* Sr2HfSnO6 (space group P4/m): HSE06@PBE calculated minimum direct energy gap 5.790 eV
* PdNi2 (space group P-3m1): LDA magnetic moment per atom 0.5 μB per atom